Computed values

formula	theory	remark	exchange rate per path with a surface atom at 25 °C [s⁻¹]	exchange rate per path with a surface atom at 100 °C [s⁻¹]	exchange rate per path with a surface atom at 250 °C [s⁻¹]	exchange rate per path with a surface atom at 400 °C [s⁻¹]
a single V adatom on Cu(110)	transition-state theory on RPBE with r2SCAN+rVV10's prefactor	the same calculation in r2SCAN+rVV10 missed its lab check on barriers; the adatom is metastable, as it's lower once it enters or rearranges the surface; the prefactor is assumed, and may be tenfold off	7.3e+08	3.7e+09	2.3e+10	6.5e+10